Computed values

Si(100)-(2×1) passivated with one H per dimer atom (two per dimer), etch step (*Si)2(*SiH)SiH + H2(g) → (*Si)2SiH2 + *SiH2 (H2 breaking the Si-Si dimer bond), 1.18 nm² cell | r2SCAN+rVV10 | zero-point vibrational energy correction to the barrier from the adsorbed state 0.00 eV | zero-point energy correction to the transition-state energy, relative to the separated reactants 0.05 eV | ΔZPE of adsorption before reaction 0.04 eV | ZPVE correction to ΔE_rxn (product relative to separated reactants) 0.14 eV